DD-RSH-CAM run on Al7 B1 N8 in Cm, Nb substitutional on B, atomically ordered alloy finished: distance from the Nb atom to its nearest neighbour, N (charge -1) = 2.16 Å, displacement of the Nb atom from the lattice site (charge -1) = 0.31 Å, distance from the Nb atom to its nearest neighbour, N (charge -2) = 2.07 Å, displacement of the Nb atom from the lattice site (charge -2) = 0.35 Å, distance from the Nb atom to its nearest neighbour, N (charge -3) = 2.15 Å, displacement of the Nb atom from the lattice site (charge -3) = 0.29 Å